{"compound": "amorphous In-Ga-Zn oxide (In:Ga:Zn = 4:1:1)", "system": "O atom (bonded to 3 In and 1 Zn; 3.34 Å from the defect) at interstitial H (charge +1; as a hydroxyl; nearest metals In at 2.4 Å, In at 2.6 Å, In at 2.7 Å, Ga at 2.8 Å and Ga at 2.8 Å)", "method": "r2SCAN", "remark": "such values missed their lab check; a learned potential made the glass; includes a lasting rearrangement of the glass", "nuclear quadrupole coupling constant C_Q of ¹⁷O [MHz]": 1.28, "quadrupole asymmetry parameter η": 0.39}
{"compound": "zinc-blende ZnS", "space_group": "F-43m", "system": "Ti on Zn's site, net spin 0 μB at charge +2 and 1 μB at charge +1", "method": "HISS + one-dimensional multiphonon theory with HSE06 coupling", "remark": "other routes probably dominate; such values missed their lab check badly, and real capture can be far faster", "hole capture cross section by direct multiphonon emission at 300 K for the defect in charge state +1 [cm²]": 2e-22}
{"compound": "gallium monoarsenide", "system": "Ag at the Ga position, net spin 2 μB at charge 0 and 1 μB at charge -1", "method": "HSE06 + one-dimensional multiphonon theory", "remark": "from an extrapolated curve; other routes probably dominate; such values missed their lab check badly, and real capture can be far faster", "hole capture cross section by direct multiphonon emission at 300 K for the defect in charge state -1 [cm²]": 1.9e-15, "hole capture cross section by direct multiphonon emission at 150 K for the defect in charge state -1 [cm²]": 3.3e-16, "hole capture cross section by direct multiphonon emission at 450 K for the defect in charge state -1 [cm²]": 4.9e-15, "C_p (300 K, direct multiphonon capture, defect charge q = -1 before capture) [cm³/s]": 2.9e-08, "apparent activation energy E_σ for hole capture at charge -1, from the cross-section near 300 K [eV]": 0.07}
{"compound": "gallium mononitride", "system": "Be interstitial adjacent to Mn at the Ga position, charge +1, spin 5/2, about Cs symmetry, nucleus: Ga with 4 N at 1.90 to 1.96 Å, 3.0 Å from the atom with the most spin, mean of 2 alike", "method": "PBEsol on HSE06 geometries", "remark": "the isotropic part lacks core polarization", "A_iso(⁶⁹Ga) [MHz]": 9.99, "anisotropic part (A∥ − a_iso)/2 of the ⁶⁹Ga hyperfine interaction [MHz]": 0.87}